First-principles data

1. RhCo (space group No. 164): GGA-PBE net spin moment 1.0 Bohr magnetons per atom
2. SnGe2SiO8 (space group Pmmm): MACE-MPA-0 (machine-learned potential) formation energy from the elements -1.9 eV atom⁻¹
3. RbBSe3 (space group No. 14), +1.6% biaxial strain in the (100) plane: r2SCAN+D3(BJ) hole conductivity effective mass (directional harmonic mean) 1.336 m0
4. Co2InSb (space group No. 4), +1.5% uniaxial strain along [001], other dimensions held: GGA-PBEsol (remark: doubtful: the average over energy may be far from the value at the Fermi level itself, and can even change the other way) density of states within about 0.2 eV of the Fermi energy 0.619 states/eV per atom